crystal	system	theory	remark	core-level Zn 2p3/2 binding-energy shift (relative to the substrate's own line) [eV]
fluorinated ZnO(10-10) surface of wurtzite, 11.9 F per nm²	surface Zn atom (bonded to 2 O and F, and to I of the adsorbate; 1.1 Å below the adsorbate-free surface's top heavy atom) beside reacted SiH2I2 (split into FH2ISi (with F from the slab, with no bond to the surface) and I (on Zn)), surface coverage 0.75 nm⁻²	HSE06 ΔSCF on r2SCAN+rVV10 geometries	its lab check passed, but had no case like this; the surface is metastable, as it has a lower form; other products may be lower	0.20